1. baddeleyite-type hafnium oxide, pair made of H in an interstitial position and an O vacancy, net charge +1, oxygen site of coordination number 3, defect symmetry C1: PBEsol at r2SCAN's lattice (remark: the H fills the vacancy) average distance between the defect H atom and 2 neighboring Hf atoms 2.141 Å